## Mg14VGa (Amm2)
r2SCAN results
net magnetic moment: 0.22 μB/atom